DFT results

We ran DFT (PBEsol) on V2MoNi (P4/mmm, no. 123) and found that its ΘD (elastic) is 452.6 K.
We ran MVS on Ba2LuScAu2Te6 (C2/m, no. 12) and found that its calculated bandgap is 0.75 eV.
We ran HSE06 hybrid DFT on La2Y2PtCu3 (Pmm2) (Pmm2 order with 75% unlike pairs) and found that its average DOS within approximately ±0.4 eV of the Fermi level is 0.686 states/eV per atom.
We ran DFT-LDA on Cs2LiBiCl6 (Fm-3m, no. 225) and found that its calculated min. direct gap is 3.899 eV.
We ran DFT (PBEsol) on MnFe3PdNi5 (Pmm2, no. 25) and found that its V/N is 11.3 Å3/atom.
We ran MS-PBEl on MnNi5Ga2 (I4/mmm, no. 139) (remark: not the ground state) and found that its average DOS within approximately ±0.2 eV of the Fermi level is 0.609 states/eV per atom, its electron spin polarization in an energy window around EF is -30.98 % and its max. atomic spin moment ms is 3.727 μB.
When FePdS2 (P-6m2, no. 187) (at 4 GPa) is calculated with DFT-LDA (remark: doubtful), the V/N is 13.8 Å3/atom.
We ran DD-RSH-CAM on C10H10Cl2HgN6O2 (P-1, no. 2) (at 6 GPa) and found that its calculated min. direct gap is 4.452 eV.
We ran DFT-LDA on indium(I) bromide (Pm-3m, no. 221) and found that its mh* (harmonic average over directions) is 0.115 mₑ.
When Sr2CuFeO3Se (P4/nmm, no. 129) is calculated with MACE-MPA-0 (machine-learned potential), the V/N is 16.0 Å3/atom.
We ran rev-vdW-DF2 on MoSSe (Pm) and found that its formation energy per atom is -0.73 eV/atom.
We ran r2SCAN meta-GGA on In3N2Sb (P31m, no. 157) and found that its density is 6.520 g/cm3, its mean nearest-neighbor separation is 2.287 Å, its lattice parameter along the a axis is 6.750 Å, its c-axis lattice parameter is 6.380 Å and its ⟨d⟩ from the N site to its 4 NNs is 2.262 Å.